Simulation summary

orthorhombic SrCaTiMnO₆ (Pmmm, no. 47); GGA-PBEsol; atomic volume: 11.0 A^3/atom